{"formula": "Pb3(AsO4)2", "sg": "P21/c, #14", "case": "temperature: 900, bands: hse06, carriers: electrons, doping: 19", "xc": "strained cells' levels (r2SCAN, without spin-orbit coupling)", "deformation potential Ξ of the conduction band [eV]": 2.1}